{"compound": "Fe2Co6Al17Ge3", "space_group": "Amm2", "method": "r²SCAN", "density [g/cm³]": 5.00, "energy above competing phases [meV/atom]": 44, "cohesive energy [eV/atom]": 4.24, "states at Fermi level [per eV per atom]": 0.19}
{"compound": "GaInMg3O6", "space_group": "R3m", "method": "TASK", "calculated excess of the least direct gap over the band gap in TASK [eV]": 0.10}
{"compound": "TaCrO4", "space_group": "I4_1md", "method": "r2SCAN+rVV10", "volume [Å³/atom]": 10.8}
{"compound": "Cs3SiB11H2", "space_group": "I4mm", "method": "r2SCAN+rVV10", "share of the equilibrium shape on its main form of face [%]": 84, "elongation of the equilibrium shape": 1}
{"compound": "MgCa3O4", "space_group": "I-43m", "method": "HSE06", "calculated band gap [eV]": 5.64}
{"compound": "CaPt2In7", "space_group": "I4/mmm", "system": "neutral In vacancy, In-rich", "method": "r²SCAN", "defect formation energy [eV]": 1.21}
{"compound": "Cu16Zn8Ge7RuS32", "space_group": "P-4", "method": "r2SCANh", "volume [Å³/atom]": 18.5}
{"compound": "Al30MnGeO48", "space_group": "P1", "method": "PBE0", "remark": "the magnetic order is undecided", "net moment [μB/atom]": 0.06}
{"compound": "Nb2VAl", "space_group": "Fm-3m", "system": "(100) surface", "method": "r2SCAN+rVV10", "surface energy [J/m2]": 2.38}
{"compound": "Pd4BaGe12", "space_group": "Im-3", "method": "PBEsol", "shear modulus [GPa]": 10, "Young's modulus [GPa]": 29}
{"compound": "AlNiLa3S7 (10-10) surface", "space_group": "P6_3", "method": "PET-MAD, on structures that it relaxed and DFT didn't", "remark": "on (10−10), C next to Ni, H to Ni and S", "barrier to splitting gaseous CH4 by a learned potential, which relaxed the structures [eV]": 1.46, "barrier to splitting adsorbed CH4 by a learned potential, which relaxed the structures [eV]": 1.85, "transition-state energy for splitting CH4 by a learned potential, which relaxed the structures [eV]": 1.46}
{"compound": "ScCuBaTe3", "space_group": "Cmcm", "method": "r²SCAN", "net moment [μB/atom]": 0.00}